1. cubic C (Fd-3m), in tension along [211], other stresses relaxed: DFT-r2SCAN true stress at 1% elongation 11.6 GPa, true stress at 2.5% elongation 27.8 GPa, true stress at 5% elongation 51.4 GPa, true stress at 7.5% elongation 70.5 GPa, true stress at 10% elongation 84.7 GPa, true stress at 12.5% elongation 92.7 GPa
2. cubic AlCo (Pm-3m), in tension along [111], other stresses relaxed: RPBE true stress at 15% elongation 24.0 GPa, true stress at 17.5% elongation 24.9 GPa, true stress at 20% elongation 25.5 GPa, true stress at 22.5% elongation 25.8 GPa, true stress at 25% elongation 25.9 GPa, true stress at 27.5% elongation 25.8 GPa
3. cubic Al2Au (Fm-3m), fluorite-type structure, in tension along [100], other stresses relaxed: DFT-r2SCAN true stress at 1% elongation 0.76 GPa, true stress at 2.5% elongation 1.86 GPa, true stress at 5% elongation 3.70 GPa, true stress at 7.5% elongation 5.43 GPa, true stress at 10% elongation 7.13 GPa, true stress at 12.5% elongation 9.11 GPa
4. cubic Mo (Im-3m), in tension along [111], other stresses relaxed: DFT-r2SCAN (remark: past the first instability in r2SCAN) true stress at 22.5% elongation 31.8 GPa, true stress at 25% elongation 32.2 GPa, true stress at 27.5% elongation 31.4 GPa
5. cubic AlRu (Pm-3m), in tension along [211], other stresses relaxed: DFT-r2SCAN (remark: run without spin, though a magnetic state lies lower at the highest stress; past the first instability in r2SCAN) true stress at 15% elongation 26.1 GPa, true stress at 17.5% elongation 27.1 GPa, true stress at 20% elongation 27.6 GPa, true stress at 22.5% elongation 27.5 GPa, true stress at 25% elongation 27.0 GPa, true stress at 27.5% elongation 26.1 GPa
6. AlN (P6_3mc), ordered alloy with Ga on 1 of 6 Al sites, wurtzite structure, neutral Al5GaN6 cell of symmetry P31m, in tension along [0001], other stresses relaxed: DFT-r2SCAN true stress at 1% elongation 3.61 GPa, true stress at 2.5% elongation 9.13 GPa, true stress at 5% elongation 18.3 GPa, true stress at 7.5% elongation 26.7 GPa, true stress at 10% elongation 33.9 GPa, true stress at 12.5% elongation 38.9 GPa
7. InP (F-43m), in uniaxial strain normal to (100), lateral lattice held: DFT-r2SCAN true stress at 1.2% elongation 1.17 GPa, true stress at 3% elongation 2.85 GPa, true stress at 6% elongation 5.50 GPa, true stress at 9% elongation 7.93 GPa, true stress at 12% elongation 10.1 GPa, true stress at 15% elongation 12.1 GPa
8. Nb (Im-3m), in tension along [110], other stresses relaxed: DFT-PBEsol (remark: past the first instability in r2SCAN) true stress at 30% elongation 28.9 GPa, true stress at 32.5% elongation 29.4 GPa, true stress at 35% elongation 29.8 GPa, true stress at 37.5% elongation 30.1 GPa, true stress at 40% elongation 30.1 GPa, true stress at 42.5% elongation 29.9 GPa
9. cubic Al (Fm-3m), under a constant hydrostatic pressure of 4 GPa, in tension along [100], other stresses relaxed, stress and strain counted from the hydrostatic state: DFT-PBEsol true stress at 15% elongation 11.2 GPa, true stress at 17.5% elongation 12.4 GPa
10. Fe (Im-3m), in tension along [100], other stresses relaxed: RPBE (remark: functionals differ widely for this metal) true stress at 12.5% elongation 8.50 GPa, true stress at 15% elongation 9.01 GPa, true stress at 17.5% elongation 9.29 GPa, true stress at 20% elongation 9.06 GPa
11. GaP (F-43m), in tension along [100], other stresses relaxed: DFT-r2SCAN true stress at 30% elongation 27.9 GPa, true stress at 32.5% elongation 28.3 GPa, true stress at 35% elongation 28.3 GPa, true stress at 37.5% elongation 27.6 GPa
12. GaAs (F-43m), ordered alloy with Si on 1 of 8 Ga sites, neutral Ga7SiAs8 cell of symmetry F-43m, in tension along [111], other stresses relaxed: DFT-PBEsol true stress at 1% elongation 0.70 GPa, true stress at 2.5% elongation 2.03 GPa, true stress at 5% elongation 4.40 GPa, true stress at 7.5% elongation 6.67 GPa, true stress at 10% elongation 8.64 GPa, true stress at 12.5% elongation 10.2 GPa
13. cubic TiN (Fm-3m), under a constant hydrostatic pressure of 8 GPa, in tension along [100], other stresses relaxed, stress and strain counted from the hydrostatic state: RPBE true stress at 1% elongation 5.51 GPa, true stress at 2.5% elongation 12.5 GPa, true stress at 5% elongation 21.7 GPa, true stress at 7.5% elongation 28.3 GPa
14. hexagonal Si3N4 (P6_3/m), β-Si3N4-type structure, in tension along [10-10], other stresses relaxed: DFT-r2SCAN true stress at 1% elongation 3.48 GPa, true stress at 2.5% elongation 8.83 GPa, true stress at 5% elongation 17.8 GPa, true stress at 7.5% elongation 26.8 GPa, true stress at 10% elongation 35.4 GPa, true stress at 12.5% elongation 43.7 GPa
15. hexagonal SiC (P6_3mc), 4H polytype, in tension along [0001], other stresses relaxed: DFT-r2SCAN true stress at 1% elongation 5.58 GPa, true stress at 2.5% elongation 13.5 GPa, true stress at 5% elongation 25.3 GPa, true stress at 7.5% elongation 35.0 GPa, true stress at 10% elongation 42.4 GPa, true stress at 12.5% elongation 47.0 GPa
16. NbAl3 (I4/mmm), D022 structure, in tension along [110], other stresses relaxed: RPBE true stress at 15% elongation 22.1 GPa, true stress at 17.5% elongation 23.0 GPa, true stress at 20% elongation 23.2 GPa, true stress at 22.5% elongation 22.5 GPa
17. cubic Si (Fd-3m), in tension along [110], other stresses relaxed: RPBE true stress at 15% elongation 16.1 GPa, true stress at 17.5% elongation 17.4 GPa, true stress at 20% elongation 18.0 GPa, true stress at 22.5% elongation 18.1 GPa, true stress at 25% elongation 18.1 GPa, true stress at 27.5% elongation 18.0 GPa
18. monoclinic HfO2 (P2_1/c), baddeleyite structure, axes a < b < c, β = 100°, in uniaxial strain normal to (010), lateral lattice held: DFT-r2SCAN true stress at 9.8% elongation 24.1 GPa, true stress at 10.5% elongation 23.2 GPa, true stress at 12% elongation 21.1 GPa
19. hexagonal GaN (P6_3mc), wurtzite structure, in tension along [10-11], other stresses relaxed: RPBE true stress at 1% elongation 2.31 GPa, true stress at 2.5% elongation 5.72 GPa, true stress at 5% elongation 11.4 GPa, true stress at 7.5% elongation 16.6 GPa, true stress at 10% elongation 21.4 GPa, true stress at 12.5% elongation 25.4 GPa
20. SrTiO3 (Pm-3m), cubic perovskite structure, in tension along [110], other stresses relaxed: RPBE (remark: in r2SCAN the structure is unstable, or nearly so, even before it's strained) true stress at 45% elongation 45.8 GPa, true stress at 47.5% elongation 45.1 GPa, true stress at 50% elongation 44.3 GPa
21. cubic Ge (Fd-3m), under a constant hydrostatic pressure of 8 GPa, in tension along [111], other stresses relaxed, stress and strain counted from the hydrostatic state: RPBE true stress at 15% elongation 16.5 GPa, true stress at 17.5% elongation 17.2 GPa, true stress at 20% elongation 17.4 GPa, true stress at 22.5% elongation 17.2 GPa, true stress at 25% elongation 16.4 GPa
22. IrO2 (P42/mnm), rutile-type structure, in tension along [100], other stresses relaxed: DFT-PBEsol true stress at 15% elongation 23.4 GPa, true stress at 17.5% elongation 29.1 GPa, true stress at 20% elongation 35.0 GPa, true stress at 22.5% elongation 40.5 GPa, true stress at 25% elongation 45.7 GPa, true stress at 27.5% elongation 49.4 GPa
23. Ir (Fm-3m), under a constant hydrostatic tension of 2 GPa, in tension along [100], other stresses relaxed, stress and strain counted from the hydrostatic state: RPBE (remark: past the first instability in r2SCAN) true stress at 12.5% elongation 38.2 GPa, true stress at 15% elongation 41.0 GPa, true stress at 17.5% elongation 42.7 GPa, true stress at 20% elongation 43.6 GPa, true stress at 22.5% elongation 43.8 GPa, true stress at 25% elongation 43.7 GPa
24. hexagonal Ti (P6_3/mmc), in tension along [0001], other stresses relaxed: RPBE (remark: in r2SCAN the structure is unstable, or nearly so, even before it's strained; sensitive to the electronic smearing) true stress at 45% elongation 22.2 GPa, true stress at 47.5% elongation 22.0 GPa, true stress at 50% elongation 21.7 GPa
25. cubic Cu (Fm-3m), in uniaxial strain normal to (100), lateral lattice held: DFT-r2SCAN (remark: past the first instability in r2SCAN) true stress at 30% elongation 26.7 GPa, true stress at 33% elongation 26.9 GPa, true stress at 36% elongation 26.8 GPa, true stress at 39% elongation 26.5 GPa, true stress at 42% elongation 25.9 GPa
26. hexagonal ZnO (P6_3mc), wurtzite structure, in tension along [2-1-10], other stresses relaxed: DFT-r2SCAN true stress at 15% elongation 14.9 GPa, true stress at 17.5% elongation 15.9 GPa, true stress at 18.8% elongation 15.7 GPa, true stress at 20% elongation 14.7 GPa
27. rhombohedral NbLiO3 (R3c), LiNbO3-type structure, in tension along [10-11], other stresses relaxed: RPBE (remark: the structure may change to another form before the highest stress; past the first instability in r2SCAN) true stress at 10% elongation 4.87 GPa, true stress at 12.5% elongation 5.33 GPa, true stress at 15% elongation 5.82 GPa, true stress at 16.4% elongation 5.90 GPa, true stress at 17.5% elongation 5.88 GPa, true stress at 18.1% elongation 5.77 GPa
28. cubic ScAl3 (Pm-3m), L12 structure, in tension along [111], other stresses relaxed: DFT-PBEsol true stress at 30% elongation 16.1 GPa, true stress at 32.5% elongation 15.9 GPa, true stress at 35% elongation 15.7 GPa
29. cubic W (Im-3m), under a constant hydrostatic pressure of 4 GPa, in tension along [111], other stresses relaxed, stress and strain counted from the hydrostatic state: DFT-r2SCAN true stress at 15% elongation 35.4 GPa, true stress at 17.5% elongation 38.9 GPa, true stress at 20% elongation 41.7 GPa, true stress at 22.5% elongation 43.9 GPa, true stress at 25% elongation 45.1 GPa, true stress at 27.5% elongation 44.3 GPa
30. Rh (Fm-3m), in tension along [110], other stresses relaxed: RPBE true stress at 11.2% elongation 17.7 GPa, true stress at 12.5% elongation 16.9 GPa
31. hexagonal Ru (P6_3/mmc), under a constant hydrostatic tension of 2 GPa, in tension along [0001], other stresses relaxed, stress and strain counted from the hydrostatic state: DFT-PBEsol (remark: past the first instability in r2SCAN) true stress at 22.5% elongation 51.9 GPa
32. cubic CoSi2 (Fm-3m), fluorite-type structure, in uniaxial strain normal to (111), lateral lattice held: DFT-PBEsol (remark: past the first instability in r2SCAN) true stress at 27% elongation 33.1 GPa, true stress at 30% elongation 27.4 GPa